First-principles data

Task: estimate the HSE06-D3//r2SCAN+rVV10 result for EtSH adsorbed on Si0.5Ge0.5(100), with OH on each dimer's Si and H on its Ge, on alternate sides of the row (molecular adsorption, coverage 0.82 nm⁻²) (remark: not checked against measurements; one random arrangement of the alloy).
Answer: adsorption energy (negative if bound) -0.64 eV